Calculated properties

When YScIn2N4 (Cm) (biaxial ε∥ = -1%, (100) plane) is calculated with GGA-PBE, the ΔE vs. the undeformed cell is 3.178 meV/atom and the average in-plane stress (tensile positive) is -3.756 GPa.
We ran SevenNet-0 (machine-learned potential) on ordered SrHf0.5Ti0.5O3 (Amm2) (biaxial ε∥ = -1%, (001) plane) and found that its ΔE vs. the undeformed cell is 2.537 meV/atom and its average in-plane stress (tensile positive) is -3.056 GPa.
When Sb2Te3 (R-3m) (+3% uniaxial strain along [11-20]) is calculated with PBE+D3(BJ), the ΔE vs. the undeformed cell is 4.306 meV/atom and the uniaxial stress σ (positive in tension) is 1.460 GPa.
We ran SevenNet-0 (machine-learned potential) on Ga6AlP2As5 (R3m) (-2% strain applied along the [0001] axis) and found that its ΔE vs. the undeformed cell is 2.598 meV/atom and its uniaxial stress σ (positive in tension) is -1.805 GPa.
We ran CHGNet 0.3.0 (machine-learned potential) on PtPdGeSi (P2_1/m) (biaxial ε∥ = -1%, (100) plane) and found that its ΔE vs. the undeformed cell is 0.920 meV/atom and its average in-plane stress (tensile positive) is -0.814 GPa.
When KLaSn2O6 (P4/mmm) (biaxial ε∥ = +1.5%, (001) plane) is calculated with MACE-MPA-0 (machine-learned potential), the ΔE vs. the undeformed cell is 5.294 meV/atom and the average in-plane stress (tensile positive) is 3.991 GPa.
When LuYCo4 (F-43m) (+1% strain applied along the [110] axis) is calculated with PET-OMat-S (machine-learned potential), the ΔE vs. the undeformed cell is 0.366 meV/atom and the uniaxial stress σ (positive in tension) is 0.786 GPa.
We ran GGA-PBE on Li2PbSn (P4/mmm) (+1.5% strain applied along the [110] axis) (remark: doubtful) and found that its ΔE vs. the undeformed cell is 0.661 meV/atom.
We ran PET-OMat-S (machine-learned potential) on Pb4SnS3Se2 (I4mm) (+0.5% strain applied along the [100] axis) and found that its ΔE vs. the undeformed cell is 0.114 meV/atom and its uniaxial stress σ (positive in tension) is 0.246 GPa.
We ran MACE-MPA-0 (machine-learned potential) on ordered Cd0.2Zn0.8S (R3m) (biaxial ε∥ = +1.2%, (10-10) plane) and found that its ΔE vs. the undeformed cell is 2.165 meV/atom and its average in-plane stress (tensile positive) is 1.343 GPa.
We ran rev-vdW-DF2 on SnSb2S2Te2 (R3m) (biaxial ε∥ = +2.4%, (0001) plane) and found that its ΔE vs. the undeformed cell is 7.284 meV/atom and its average in-plane stress (tensile positive) is 1.708 GPa.
When TaCoW2 (F-43m) (+3% biaxial strain in the (001) plane, other dimensions held) is calculated with EAM (force field) (remark: not the ground state), the ΔE vs. the undeformed cell is 38.03 meV/atom and the average in-plane stress (tensile positive) is 12.68 GPa.
When Fe4CoPt2Ni (Cm) (-0.75% biaxial strain in the (001) plane) is calculated with PET-OMat-S (machine-learned potential), the ΔE vs. the undeformed cell is 1.045 meV/atom and the average in-plane stress (tensile positive) is -1.795 GPa.
We ran SevenNet-0 (machine-learned potential) on 8H-ZnS (P6_3mc) (+1.5% axial strain along [0001] at fixed cross-section) and found that its ΔE vs. the undeformed cell is 1.763 meV/atom and its uniaxial stress σ (positive in tension) is 1.845 GPa.
We ran MACE-MPA-0 (machine-learned potential) on ordered Sc0.5In0.5N (R-3m) (biaxial ε∥ = +1%, (0001) plane) and found that its ΔE vs. the undeformed cell is 3.010 meV/atom and its average in-plane stress (tensile positive) is 3.846 GPa.
When L12 TiCo3 (Pm-3m) (biaxial ε∥ = -1%, (110) plane) is calculated with PET-OMat-S (machine-learned potential), the ΔE vs. the undeformed cell is 2.530 meV/atom and the average in-plane stress (tensile positive) is -3.671 GPa.